Relaxed structures from a DFT study of interstitial H near the interface of amorphous SiO2 on β-Ga2O3(010)

They can include metastable forms and reference structures, such as a clean host or a free molecule. Learned potentials proposed many of the starting structures, and made any amorphous part.

A periodic cell (Ga128HO352Si80, charge -1), relaxed in HSE06:
561
Lattice="9.5114 11.2917 0 -14.9839 11.2917 0 0 0 24.9266" pbc="T T T"
O -1.524 14.387 0.055
O 1.132 3.156 0.166
O -3.534 5.147 0.336
Ga 2.843 5.659 0.342
O -6.232 16.425 0.331
O -5.023 14.035 0.395
O -2.33 2.726 0.467
Ga -5.535 5.061 0.522
Ga -2.467 6.721 0.501
O -4.617 10.497 0.509
O 7.71 10.565 0.549
Ga 1.314 12.487 0.494
Ga -2.505 15.831 0.534
Ga -8.27 16.553 0.528
Ga -5.234 18.041 0.506
Ga 0.073 4.56 0.664
Ga -10.862 12.193 0.69
O -7.649 7.022 0.774
O 4.808 7.195 0.84
O -3.855 8.061 0.775
O -8.229 9.59 0.812
O 3.986 9.76 0.818
O -8.839 12.597 0.816
O 3.333 12.673 0.803
O 2.492 15.444 0.805
O -6.557 19.408 0.789
O -9.492 15.347 0.851
O -1.599 17.374 0.905
O 0.924 6.09 1.005
Ga -6.66 10.389 0.996
Ga 5.633 10.38 0.999
Ga -2.156 11.232 0.989
Ga -14.433 11.282 1.03
O -0.495 11.949 1.031
O -12.774 11.99 1.016
O -2.234 20.057 0.975
O 0.534 8.978 1.07
Ga 0.155 17.69 1.226
H 1.042 10.271 2.049
O -1.568 6.826 2.078
O -3.423 15.411 2.146
O -4.243 18.096 2.064
Ga 0.541 7.458 2.19
Ga -9.325 9.545 2.228
O -2.256 9.813 2.185
Ga -2.326 18.734 2.216
O -4.952 21.127 2.202
O 0.007 1.224 2.337
O -0.804 4.087 2.259
O -5.355 5.873 2.281
Ga 3.102 9.336 2.292
O -2.713 12.471 2.313
O 1.077 13.37 2.306
Ga 1.72 15.117 2.343
Ga -10.514 15.156 2.276
O -7.966 17.25 2.302
Ga -2.544 3.376 2.446
O 3.117 5.057 2.37
Ga -6.587 7.215 2.391
Ga 5.708 7.255 2.404
O -5.906 8.935 2.361
O 6.389 9.011 2.396
O -10.46 10.936 2.364
Ga 4.336 12.811 2.388
Ga -7.88 12.859 2.392
O -11.166 13.409 2.365
O -7.087 14.513 2.391
O 5.065 14.504 2.406
Ga -5.201 14.699 2.378
O -9.807 7.713 2.501
Ga -3.978 9.058 2.486
O 1.792 10.695 2.528
O -6.618 11.497 2.505
O 5.642 11.521 2.507
Ga -0.839 13.019 2.502
Ga -13.07 13.098 2.472
O 0.425 16.419 2.524
Ga -6.678 20.407 2.512
O 2.392 7.718 2.629
Ga -2.368 6.554 3.712
Ga -1.135 9.883 3.725
Ga -2.436 15.589 3.723
Ga -7.725 15.89 3.72
O -5.699 16.112 3.747
Ga -5.095 17.864 3.719
Ga -3.797 21.246 3.713
Ga -0.99 0.924 3.816
Ga 0.272 4.306 3.767
Ga -5.025 4.577 3.776
O -3.046 4.812 3.783
Ga 2.887 6.274 3.785
O -0.014 8.47 3.781
O -8.277 9.636 3.84
Ga -3.741 12.17 3.782
O -4.919 13.56 3.821
O -1.175 14.25 3.846
O -1.86 17.345 3.842
O -2.701 19.791 3.788
O -2.266 2.232 3.88
O 1.524 2.968 3.864
O 0.876 6.022 3.912
O -7.52 6.93 3.923
O 4.758 6.929 3.907
O -3.65 7.887 3.871
O 4.04 9.647 3.899
Ga -6.464 10.228 3.937
O -4.424 10.436 3.869
O 7.863 10.47 3.91
O -0.44 11.648 3.89
O -12.692 11.707 3.894
Ga -10.667 11.992 3.871
O 3.351 12.535 3.904
O -8.845 12.598 3.916
O 2.668 15.247 3.919
O -9.528 15.284 3.868
O -6.338 19.208 3.871
Ga 5.843 10.251 3.955
Ga 1.554 11.918 3.963
Ga 0.135 17.628 4.014
O -0.713 4.023 5.309
O -1.465 6.714 5.309
Ga 0.395 7.322 5.328
O -2.076 9.717 5.321
O -2.766 12.37 5.341
Ga -5.245 14.742 5.338
O -3.4 15.33 5.273
O -7.936 17.005 5.331
O -4.179 18.015 5.312
O -4.759 21.014 5.311
O -0.028 1.101 5.374
Ga -2.545 3.435 5.378
O 3.184 5.13 5.373
O -5.263 5.691 5.36
Ga -6.48 7.054 5.44
Ga 5.788 7.051 5.414
O -9.894 7.632 5.414
O -5.906 8.837 5.382
O 6.384 8.842 5.394
Ga -3.907 9.087 5.39
Ga 2.999 9.341 5.378
Ga -9.268 9.399 5.357
O 1.762 10.714 5.447
O -10.501 10.75 5.393
Ga 4.377 12.718 5.431
Ga -7.84 12.752 5.432
Ga -13.182 13.015 5.35
Ga -0.949 12.988 5.367
O -11.199 13.287 5.38
O 1.022 13.259 5.377
O -7.199 14.484 5.352
O 4.99 14.465 5.371
Ga 1.648 15.032 5.448
Ga -10.569 15.066 5.381
Ga -2.365 18.653 5.354
Ga -6.602 20.404 5.402
O 2.363 7.613 5.452
O -6.644 11.359 5.456
O 5.614 11.371 5.476
O 0.416 16.401 5.462
O -2.283 2.189 6.838
O 1.554 2.886 6.838
Ga 0.32 4.237 6.806
O -3.038 4.715 6.831
Ga -2.468 6.489 6.829
O -3.675 7.876 6.846
O -4.987 13.491 6.803
O -1.182 14.161 6.84
Ga -2.399 15.531 6.796
Ga -7.744 15.784 6.832
O -5.732 16.014 6.814
Ga -5.191 17.789 6.838
Ga -1.041 0.859 6.877
Ga -5.034 4.471 6.87
O 0.899 5.981 6.905
Ga 2.923 6.277 6.889
O 4.803 6.854 6.946
O 0.108 8.455 6.898
O -8.294 9.549 6.918
O 3.97 9.557 6.938
Ga -1.058 9.848 6.858
Ga -6.444 10.12 6.912
Ga 5.821 10.11 6.917
O -4.414 10.389 6.885
O 7.854 10.397 6.901
O -0.437 11.63 6.903
O -12.676 11.655 6.905
Ga -10.706 11.919 6.907
Ga -3.776 12.136 6.857
O -8.886 12.49 6.923
O 3.34 12.484 6.935
O -9.588 15.207 6.948
O -1.828 17.285 6.897
O -6.373 19.187 6.851
O -2.608 19.766 6.917
Ga -3.776 21.172 6.863
O -7.473 6.849 6.968
Ga 1.538 11.866 6.967
O 2.625 15.19 6.997
Ga 0.179 17.556 6.989
Ga -2.502 3.321 8.33
O -0.671 3.938 8.319
Ga -3.913 9.066 8.344
Ga -13.196 12.981 8.289
Ga -0.951 12.957 8.301
O -7.227 14.366 8.319
O 4.998 14.36 8.342
Ga -5.229 14.618 8.305
O -3.395 15.237 8.302
O -0.006 0.982 8.396
O 3.161 5.088 8.419
O -5.163 5.657 8.393
O -1.498 6.619 8.392
Ga 0.359 7.22 8.414
O -9.902 7.58 8.431
O 2.345 7.578 8.423
O -5.924 8.806 8.402
O 6.344 8.807 8.408
O -2.06 9.619 8.393
O -6.682 11.319 8.423
O 5.574 11.317 8.431
O -2.747 12.262 8.382
O -7.867 16.961 8.37
O -4.22 17.915 8.403
Ga -2.38 18.522 8.439
Ga -6.631 20.367 8.352
O -4.776 20.921 8.398
Ga -6.425 6.992 8.502
Ga 5.835 6.991 8.48
Ga -9.303 9.349 8.453
Ga 2.96 9.327 8.464
O -10.513 10.735 8.477
O 1.73 10.703 8.516
Ga 4.316 12.644 8.481
Ga -7.927 12.66 8.474
O -11.218 13.283 8.465
O 1.019 13.252 8.488
O 0.41 16.355 8.478
Ga 1.699 15.046 8.627
Ga -10.533 15.08 8.57
O -5.653 15.843 9.746
O -2.149 2.081 9.84
O 1.446 2.745 9.82
Ga 0.288 4.16 9.844
O -2.924 4.551 9.758
O -3.733 7.786 9.761
O -4.876 13.379 9.822
O -1.301 14.031 9.818
Ga -2.449 15.455 9.837
O -6.45 19.084 9.769
Ga -4.88 4.344 9.878
O 0.899 5.876 9.927
Ga 2.897 6.286 9.925
Ga -2.532 6.375 9.887
Ga -1.081 9.676 9.949
Ga -6.461 10.123 9.858
Ga 5.8 10.117 9.862
O -4.433 10.344 9.87
O 7.825 10.345 9.881
Ga -10.781 11.993 9.948
Ga -3.714 12.017 9.934
Ga 8.539 12.022 9.943
Ga -7.614 15.643 9.854
O -1.84 17.172 9.93
Ga -5.267 17.664 9.895
O -7.464 6.865 9.992
O 4.796 6.873 9.973
O -0.069 8.196 10.018
O -8.315 9.59 9.981
O 3.947 9.592 9.988
O -12.699 11.462 9.985
O -0.467 11.45 9.987
Ga 1.465 11.941 10.004
O -8.958 12.486 10
O 3.282 12.477 10.009
O -9.457 15.401 10.045
Ga 0.151 17.57 9.978
O -2.799 19.499 10.04
Ga -3.807 20.985 9.957
O 2.785 15.386 10.087
O -7.12 14.377 11.212
O 5.132 14.374 11.233
Ga -2.511 3.177 11.304
O 3.49 5.044 11.306
O -9.865 7.537 11.334
O 2.393 7.533 11.311
Ga -4.125 8.74 11.295
Ga -13.209 12.903 11.266
Ga -0.978 12.903 11.267
Ga -5.252 14.475 11.287
O 0.749 16.332 11.343
Ga -9.682 17.029 11.344
Ga -6.851 20.034 11.304
O -0.638 3.801 11.431
Ga -6.938 5.724 11.351
O -5.006 5.699 11.388
O -2.348 9.562 11.396
O -11.371 13.149 11.407
O 0.858 13.137 11.422
O -3.376 15.096 11.421
O -7.752 16.994 11.383
O -5.075 20.862 11.403
O -5.943 9.155 11.5
O 6.314 9.154 11.51
O -6.835 11.406 11.485
O 5.425 11.405 11.493
O 0.065 0.806 11.6
Ga 0.602 7.128 11.632
Ga -9.184 9.192 11.587
Ga 3.073 9.182 11.586
O -2.676 12.087 11.6
Ga -7.999 12.844 11.552
Ga 4.257 12.835 11.551
O -2.393 6.159 11.693
O -5.138 17.429 11.7
Ga -2.148 18.441 11.659
O -10.632 10.354 11.838
O 1.618 10.358 11.821
Ga -11.531 14.796 12.165
Ga 0.709 14.783 12.185
O 1.652 3.138 12.547
Si -3.829 6.233 12.468
Si -2.252 10.744 12.5
O -1.097 14.43 12.548
Si -6.576 17.517 12.47
Si -4.988 22.048 12.503
Si -6.689 10.168 12.57
Si 5.564 10.166 12.577
O -0.035 8.467 12.712
O -2.781 19.773 12.745
Si 0.31 4.109 12.776
O 0.611 5.655 12.763
O -4.117 7.761 12.824
Si -2.438 15.405 12.772
O -2.139 16.952 12.764
O -6.847 19.047 12.828
O -2.419 2.312 12.904
O -0.71 11.034 12.879
O -12.958 11.056 12.876
O -5.164 13.61 12.888
O -8.087 9.546 12.981
O 4.161 9.548 12.982
Si -11.708 9.936 12.998
Si 0.543 9.917 12.986
O 3.179 12.849 12.975
O -9.066 12.851 12.984
O -7.151 6.257 13.103
O 5.064 6.256 13.105
O -3.209 10.43 13.717
O -10.386 15.048 13.715
O 1.865 15.043 13.719
O -5.948 21.728 13.717
O -3.736 5.295 13.774
O -5.809 10.648 13.809
O 6.437 10.645 13.823
O -6.503 16.573 13.772
O -0.371 3.455 14.082
O -3.122 14.753 14.075
Si -9.255 13.838 14.192
Si 3.011 13.84 14.182
Si -1.711 2.562 14.309
Si 4.545 5.395 14.317
Si -4.46 13.856 14.296
Si 1.814 16.688 14.301
O -11.209 10.017 14.534
O 1.054 9.966 14.522
O -7.907 14.563 14.604
O 4.358 14.577 14.57
Si -4.464 10.878 14.657
Si 7.785 10.877 14.666
O 3.012 5.537 14.841
O 0.27 16.847 14.78
O -1.449 1.126 15.032
Si -3.945 4.267 14.987
O -4.189 12.42 15.016
Si -6.697 15.553 14.995
O -2.64 3.41 15.315
O -5.388 14.696 15.308
O -9.927 13.106 15.437
O 2.368 13.097 15.434
O -6.719 5.45 15.552
O 1.303 7.491 15.625
O -9.444 16.746 15.558
O -1.443 18.819 15.566
Si -11.007 9.136 15.867
Si 1.25 9.107 15.873
O -4.582 9.947 15.952
O 7.676 9.94 15.958
Si -0.416 17.644 16.029
Si 2.344 6.33 16.104
O -4.309 5.009 16.366
O -5.208 7.427 16.376
O -7.04 16.302 16.374
O -7.944 18.717 16.416
O -9.597 9.564 16.522
O 2.654 9.555 16.531
Si -5.615 5.905 16.634
O -7.077 9.249 16.62
O 5.173 9.257 16.617
O -8.669 7.112 16.725
Si -8.349 17.19 16.655
O 3.601 7.113 16.774
Si -5.51 8.94 16.802
Si 6.739 8.946 16.814
Si 1.902 13.305 16.949
O -12.122 9.479 16.986
O 0.128 9.471 16.981
O 0.383 12.77 17.011
Si -10.362 13.304 16.964
O -1.147 16.59 17.043
O -11.883 12.784 17.06
O 1.646 5.288 17.156
Si -8.452 8.655 17.187
Si 3.808 8.665 17.21
O -10.276 14.863 17.399
O 1.969 14.87 17.366
O -9.412 12.47 17.969
O 2.843 12.496 17.983
O -6.149 5.624 18.138
O -1.941 13.149 18.23
O -8.873 16.892 18.16
O 0.807 1.885 18.309
O -1.72 2.14 18.37
O -5.238 9.054 18.371
O 6.993 9.088 18.382
O -3.465 10.949 18.427
Si -0.417 12.687 18.409
O -4.463 13.416 18.353
O 8.784 10.97 18.468
Si -12.656 12.693 18.473
O -7.008 13.261 18.528
O 5.231 13.366 18.508
Si -12.286 9.682 18.586
Si -0.02 9.687 18.58
Si -1.707 16.796 18.571
Si 1.111 5.488 18.699
Si -9.705 15.628 18.724
Si 2.513 15.658 18.688
O -3.314 16.706 18.672
O -0.5 5.411 18.795
O -8.573 8.613 18.804
O 3.7 8.651 18.829
Si -0.517 1.222 18.915
O -0.456 11.186 18.944
Si -3.255 12.492 18.87
O -1.192 18.276 18.913
O 1.618 6.973 19.029
O -1.176 8.681 19.048
O -12.717 11.177 18.968
O -3.932 19.957 19.029
Si -2.972 2.693 19.218
Si -8.473 13.022 19.171
Si 3.781 13.087 19.166
Si -5.72 13.948 19.209
O -2.83 4.293 19.343
O -5.609 15.553 19.298
O 1.324 9.463 19.443
Si -4.391 9.977 19.351
Si 7.851 9.986 19.375
O 0.338 13.659 19.443
O -10.942 9.448 19.453
O -11.877 13.63 19.52
Si -9.925 8.204 19.608
O -8.894 14.534 19.596
O 3.306 14.582 19.596
O 1.304 16.144 19.631
Si 2.361 8.245 19.661
O -1.193 15.748 19.697
O -10.879 16.1 19.714
O 1.621 4.445 19.836
Si -4.457 16.561 19.814
Si -1.69 5.299 19.887
O -2.436 6.697 20.107
O -5.203 17.955 20.065
Si 0.194 15.09 20.189
Si -4.873 19.509 20.244
Si 3.01 3.755 20.312
Si -2.115 8.255 20.27
O -3.508 9.03 20.284
O -5.337 10.854 20.317
O -6.255 20.301 20.28
O 6.912 10.848 20.359
O -8.565 12.006 20.405
O 3.737 12.081 20.413
O -0.585 1.182 20.548
O -3.3 12.447 20.505
O -5.682 13.418 20.739
O 6.535 13.412 20.73
O -9.631 7.778 21.12
O 2.652 7.901 21.191
Si -4.785 12.141 21.166
Si 7.44 12.152 21.192
O -3.741 16.14 21.219
O -1.048 4.901 21.332
O -4.151 19.834 21.643
O -1.403 8.615 21.669
Si -9.26 11.647 21.831
Si 3.013 11.754 21.828
O -10.765 12.214 21.847
O 1.501 12.317 21.769
O 0.387 14.768 21.755
O -11.716 14.699 21.864
O -9.06 10.068 22.101
O 3.204 10.198 22.158
Si -9.386 8.547 22.52
Si 2.908 8.668 22.591
Si 0.641 13.393 22.639
O -4.873 11.865 22.703
O 7.347 11.906 22.734
Si -3.865 15.527 22.698
O -0.237 2.92 22.823
Si -1.206 4.202 22.762
Si -11.536 13.318 22.784
O -3.028 14.143 22.779
O -2.775 3.756 22.921
O -0.84 12.758 22.898
O -5.446 15.203 22.929
O -8.44 12.429 22.967
O 3.779 12.586 22.976
O -13.069 12.806 22.994
O -8.138 7.727 23.2
O 4.186 7.911 23.244
Si -1.837 8.736 23.207
Si -4.577 19.998 23.178
O -3.391 9.296 23.376
O -6.098 20.63 23.369
O -10.684 8.405 23.464
O 1.581 8.56 23.514
Si -2 13.405 23.785
Si 0.756 2.17 23.864
O -1.832 7.305 23.884
O -4.63 18.569 23.865
O -3.533 20.993 23.889
O -5.9 6.213 24.034
O -0.832 9.758 23.957
O -3.468 16.339 24.026
O -8.551 17.649 23.998
O 1.278 13.71 24.058
O -1.045 4.937 24.197
Si -6.942 7.403 24.209
O -10.883 13.498 24.216
Si 5.353 7.525 24.277
O -5.997 8.768 24.264
O 6.292 8.927 24.298
O -7.447 14.38 24.308
Ga -4.782 12.248 24.437
Si -7.951 12.837 24.404
Si 4.296 12.882 24.43
O 4.766 14.46 24.44
Si -5.986 15.03 24.417
O -0.146 0.928 24.499
Si -3.22 3.751 24.457
Si -11.516 9.423 24.469
Si 0.734 9.555 24.506
O -10.68 10.762 24.488
O 1.517 10.935 24.497
O -2.876 12.171 24.479
Ga 7.471 12.282 24.469
Si -4.433 9.092 24.566
Si -7.118 20.458 24.58
O -6.623 11.919 24.757
O 5.604 11.957 24.775
